## wurtzite AlN with Mg on 16.7% of the cation sites and Ta on 8.33% of the cation sites, (0001) film at +1% biaxial strain, one quasi-random Al36Mg8Ta4N48 cell
r2SCAN+rVV10 results
mean q<sub>B</sub>(Al): 2.50 e
mean q<sub>B</sub>(Mg): 1.70 e
mean q<sub>B</sub>(Ta): 2.51 e
mean q<sub>B</sub>(N): -2.36 e

## zincblende AlN with 41.7% Er cation substitution, σ = 0, single SQS configuration, Al<sub>28</sub>Er<sub>20</sub>N<sub>48</sub>
r2SCAN+rVV10 results
mean q<sub>B</sub>(Al): 2.47 e
mean q<sub>B</sub>(Er): 1.87 e
mean q<sub>B</sub>(N): -2.22 e

## wurtzite Al<sub>0.83</sub>Sc<sub>0.17</sub>N with 2.08% Y on the cation sublattice, σ = 0, single SQS configuration, Al<sub>39</sub>Sc<sub>8</sub>YN<sub>48</sub>
r2SCAN+rVV10 results
mean q<sub>B</sub>(Al): 2.50 e
mean q<sub>B</sub>(Y): 1.95 e
mean q<sub>B</sub>(Sc): 1.88 e
mean q<sub>B</sub>(N): -2.38 e

## HfO<sub>2</sub>, tetragonal, S.G. P42/nmc, cation sites 6.25% Al and 6.25% Ta, -2% biaxial strain relative to the polar phase's (001) plane, lowest-energy orientation for this phase, one Hf<sub>28</sub>Al<sub>2</sub>Ta<sub>2</sub>O<sub>64</sub> SQS cell
r2SCAN+rVV10 results
remark: the tetragonal cell is distorted, and is tetragonal only on average
mean q<sub>B</sub>(Al): 2.59 e
mean q<sub>B</sub>(Hf): 2.72 e
mean q<sub>B</sub>(Ta): 3.04 e
mean q<sub>B</sub>(O): -1.37 e

## zincblende Al<sub>0.75</sub>Sc<sub>0.25</sub>N with 2.08% In cation substitution, σ = 0, single SQS configuration, Al<sub>35</sub>Sc<sub>12</sub>InN<sub>48</sub>
r2SCAN+rVV10 results
mean q<sub>B</sub>(Al): 2.48 e
mean q<sub>B</sub>(Sc): 1.86 e
mean q<sub>B</sub>(In): 1.46 e
mean q<sub>B</sub>(N): -2.31 e

## wurtzite AlN with Ca on 16.7% of the cation sites and Zr on 16.7% of the cation sites, (0001) film at +2% biaxial strain, one quasi-random Al32Ca8Zr8N48 cell
r2SCAN+rVV10 results
mean q<sub>B</sub>(Al): 2.48 e
mean q<sub>B</sub>(Ca): 1.44 e
mean q<sub>B</sub>(Zr): 2.28 e
mean q<sub>B</sub>(N): -2.27 e

## ZrO<sub>2</sub>:(Al,Ta) in the polar Pca2₁ phase, on 6.25% and 6.25% of cation sites respectively, σ = 0, single SQS configuration, Zr<sub>28</sub>Al<sub>2</sub>Ta<sub>2</sub>O<sub>64</sub>
r2SCAN+rVV10 results
mean q<sub>B</sub>(Al): 2.60 e
mean q<sub>B</sub>(Zr): 2.69 e
mean q<sub>B</sub>(Ta): 3.03 e
mean q<sub>B</sub>(O): -1.35 e

## layered hexagonal (held flat) AlN with La on 16.7% of the cation sites, stress-free, one quasi-random Al40La8N48 cell
r2SCAN+rVV10 results
mean q<sub>B</sub>(Al): 2.49 e
mean q<sub>B</sub>(La): 1.79 e
mean q<sub>B</sub>(N): -2.38 e

## tetragonal (P42/nmc) ZrO2 with Al on 6.25% of the cation sites and compensating vacancies on 1.56% of the O sites, clamped to the polar phase's (111) plane at -1% biaxial strain, in its own lowest orientation, one quasi-random Zr30Al2O63 cell
r2SCAN+rVV10 results
mean q<sub>B</sub>(Al): 2.59 e
mean q<sub>B</sub>(Zr): 2.69 e
mean q<sub>B</sub>(O): -1.36 e

## hexagonal wurtzite AlN having Mg on 18.8% of its cation sites and compensating vacancies on 6.25% of its N sites, σ = 0, single SQS configuration, Al<sub>39</sub>Mg<sub>9</sub>N<sub>45</sub>
r2SCAN+rVV10 results
mean q<sub>B</sub>(Al): 2.49 e
mean q<sub>B</sub>(Mg): 1.67 e
mean q<sub>B</sub>(N): -2.49 e

## wurtzite AlN with Mg on 12.5% of the cation sites and Hf on 12.5% of the cation sites, with the dopants filling whole columns along c, stress-free, Al36Mg6Hf6N48 cell
r2SCAN+rVV10 results
mean q<sub>B</sub>(Al): 2.50 e
mean q<sub>B</sub>(Hf): 2.35 e
mean q<sub>B</sub>(Mg): 1.70 e
mean q<sub>B</sub>(N): -2.38 e

## wurtzite AlN co-doped with Mg (8.33% of cation sites) and Sn (8.33% of cation sites), σ = 0, single SQS configuration, Al<sub>40</sub>Mg<sub>4</sub>Sn<sub>4</sub>N<sub>48</sub>
r2SCAN+rVV10 results
mean q<sub>B</sub>(Al): 2.50 e
mean q<sub>B</sub>(Mg): 1.69 e
mean q<sub>B</sub>(Sn): 2.04 e
mean q<sub>B</sub>(N): -2.39 e

## AlN:Sc (50 cat%), layered hexagonal structure with the layers fixed flat, σ = 0, single SQS configuration, Al<sub>24</sub>Sc<sub>24</sub>N<sub>48</sub>
r2SCAN+rVV10 results
mean q<sub>B</sub>(Al): 2.50 e
mean q<sub>B</sub>(Sc): 1.88 e
mean q<sub>B</sub>(N): -2.19 e

## wurtzite AlN co-doped with Zn (8.33% of cation sites) and Si (8.33% of cation sites), (0001) film, in-plane biaxial strain 0%, a single quasi-random Al<sub>40</sub>Zn<sub>4</sub>Si<sub>4</sub>N<sub>48</sub> configuration
r2SCAN+rVV10 results
mean q<sub>B</sub>(Al): 2.50 e
mean q<sub>B</sub>(Zn): 1.10 e
mean q<sub>B</sub>(Si): 3.14 e
mean q<sub>B</sub>(N): -2.44 e

## P21/c HfO<sub>2</sub> with 6.25% of the cations replaced by Al and 6.25% by Nb, σ = 0, single SQS configuration, Hf<sub>28</sub>Al<sub>2</sub>Nb<sub>2</sub>O<sub>64</sub>
r2SCAN+rVV10 results
mean q<sub>B</sub>(Al): 2.60 e
mean q<sub>B</sub>(Hf): 2.72 e
mean q<sub>B</sub>(Nb): 2.89 e
mean q<sub>B</sub>(O): -1.36 e

## wurtzite AlN with Mg on 25% of the cation sites and Ti on 25% of the cation sites, stress-free, one quasi-random Al24Mg12Ti12N48 cell
r2SCAN+rVV10 results
mean q<sub>B</sub>(Al): 2.50 e
mean q<sub>B</sub>(Mg): 1.70 e
mean q<sub>B</sub>(Ti): 2.02 e
mean q<sub>B</sub>(N): -2.18 e